Calculated properties

MgCd3Zn2O6 (P3m1, trigonal) by r2SCAN+rVV10 => formation energy -1.59 eV per atom
ordered Mo0.75W0.25O3 (Cm, monoclinic), +1.2% biaxial strain in the (001) plane by DFT (PBEsol) => volume per atom 14.1 A^3/atom
ZrNbN2 (Pmmn, orthorhombic) by optB88-vdW (remark: doubtful: it includes the strain energy of another functional's geometry) => formation energy -1.78 eV per atom
PdCu4Sb (F-43m), at 12 GPa by MACE-MPA-0 (machine-learned potential) (remark: without LO-TO splitting) => highest optical phonon frequency at Γ 350 cm-1
SrAg2Ga (R-3m, rhombohedral) by hybrid DFT (HSE06) => lowest Γ-point phonon frequency excluding acoustic modes (imaginary reported as negative) 44.21 cm-1
Cu2CdSnTe4 (I-42m, tetragonal) by hybrid DFT (HSE06) => volume per atom 30.5 A^3/atom
VSe (Pnma, orthorhombic) by vdW-DF3-opt2 => mean density of states in a window of roughly ±0.4 eV centred on EF 0.843 states/eV per atom
TaAu (P4/nmm, tetragonal) by BEEF-vdW => formation energy -0.05 eV per atom